Simulation summary

| Formula | Case | Method | Mean bond length from Cu to the ligand's sulfuryl O [Å] | Cu–water bond distance (avg.) [Å] | Count of donated hydrogen bonds to outer-sphere water | Number of HOH···solute hydrogen bonds from the outer waters |
|---|---|---|---|---|---|---|
| aqueous [Cu(CH3O3S)(H2O)5]⁺ | octahedral, doublet, ligand bound by 1 sulfuryl O; ligand, in any protonation state: methanesulfonate | B3LYP-D4/C-PCM with 12 explicit outer waters | 2.049 | 2.171 | 9 | 5 |